compound & case & method & C-F distance [Å] & shortest C-Br distance [Å] \\
\hline
gaseous CFBr3⁺ & doublet, rearranged, cation of: tribromofluoromethane & ωB97X-D3(BJ) & 1.306 & 1.865 \\